Task: estimate the HSE06-D3(BJ)//r2SCAN+rVV10 result for the reaction O-BF2* + H2O → O-BF(OH)* + HF (co-reactant's ligand exchange; following O-H* + BF3 → O-BF2* + HF; the grafted B is bonded to one O of the surface) on low-cristobalite SiO2(101) carrying 4.9 single (Q³) SiOH groups per 100 Å² (simulation cell of area 1.63 nm²).
Answer: theoretical gap of the thin slab with its surface states (before the step) 7.82 eV, highest occupied level of the slab (before the step, relative to vacuum) -9.31 eV, lowest unoccupied level of the slab (before the step, relative to vacuum) -1.49 eV, theoretical gap of the thin slab with its surface states (at the transition state) 7.70 eV, theoretical gap of the thin slab with its surface states (after the step, with any gaseous product gone) 7.65 eV and highest occupied level of the slab (after the step, with any gaseous product gone, relative to vacuum) -8.85 eV